Calculated properties

Calculations on Fe3GaN [Cmcm, #63] with r2SCAN yield a density of states within about 0.2 eV of the Fermi level of 0.671 states/eV per atom, a spin polarisation near the Fermi level of -37.37 % and a largest spin moment on one atom of 2.379 μB.
With LDA, we obtain for Nb5CN4 [R-3m, #166] (at 5 GPa) a density of states within about 0.2 eV of the Fermi level of 0.416 states/eV per atom.
Calculations on MoMnIrGe [F-43m] (+2% uniaxial strain along [001]) with PBEsol (remark: doubtful) yield a density of states within about 0.2 eV of the Fermi level of 0.343 states/eV per atom, a mean Fermi velocity of 3.330 10⁵ m/s, a spin polarisation near the Fermi level of 44.82 %, a largest spin moment on one atom of 2.645 μB, a magnetocrystalline anisotropy (positive for an easy axis) of 0.055 meV/atom and a magnetocrystalline anisotropy per volume (positive for an easy axis) of 0.642 MJ/m³.
With LDA, we obtain for ZrNiAuSi2 [I-4m2, #119] (at the lattice parameters of ZrNiCuSi2) a density of states within about 0.2 eV of the Fermi level of 0.326 states/eV per atom.
Calculations on MoSn2S2Se4 [C2/m, #12] with r2SCAN+rVV10 yield a density of states within about 0.2 eV of the Fermi level of 0.217 states/eV per atom and a largest spin moment on one atom of 1.681 μB.
With GFN1-xTB (tight binding), we obtain for ordered Ge1.5Si1.5C2 [R3m, #160] (at 1 GPa) (remark: doubtful: it relaxed to a cell whose proportions differ from the given one's by over 8%) a density of states within about 0.2 eV of the Fermi level of 0.300 states/eV per atom.
Calculations on Sr2WTiO6 [C2/m, #12] (-1.6% [100] uniaxial strain) with HISS yield a density of states within about 0.2 eV of the Fermi level of 0.242 states/eV per atom, an energy relative to the unstrained cell of 2.145 meV/atom and a uniaxial stress, positive in tension of -3.773 GPa.
Calculations on SnSTe [P3m1, #156] with rev-vdW-DF2 yield a density of states within about 0.2 eV of the Fermi level of 0.462 states/eV per atom.